r²SCAN gives $\mathrm{Ge_{Sc}}$ (8-fold site) in Sc$_5$Si$_3$ in P6$_3$/mcm, No. 193 (1 out of 20) a lattice constant a of 7.908 Å, a lattice constant c of 5.745 Å, a mean distance from the doped site to its 8 nearest neighbours of 2.838 Å and a change in volume per atom of -1.009 %.
BEEF-vdW gives beta-TiCu$_4$ a density of states within about 0.4 eV of the Fermi level of 0.437 states/eV per atom.
PBEsol gives a neutral Au interstitial in YAu2Al3 in P6/mmm (54-atom cell, from the pure elements) a formation energy of -0.27 eV.
HSE06 gives $\mathrm{C_{i}}^{×}$ in Ti$_2$In in P6$_3$/mmc, No. 194 (36-atom cell, μ$_i$ = μ$_i$(pure element)) (remark: doubtful: it includes the strain energy of another functional's geometry) a formation energy of -0.75 eV.